[r2SCAN+rVV10] low-cristobalite SiO2(101) with 4.9 OCH3 per square nanometre, etch step (*O)3Si(OCH3) + H2O(g) → (*O)2Si(OCH3)(OH) + *OH (H2O breaking the Si-O back bond), 1.63 nm² cell (remark: charges from the smooth valence density): summed Bader partial charge of the atoms supplied by the gas (transition state) = -0.07 e, net Bader charge on the atoms originating from the gas, with the products adsorbed = -0.11 e
[rev-vdW-DF2] single S-for-Ti substitution 3.8 Å under the mixed Si–Ti termination of Ti5Si3(0001) (remark: this method missed its lab check on pure metals): S_Ti defect formation energy with chemical potentials from gas-phase H2S minus H2 for S and the elemental solid for Ti = 2.22 eV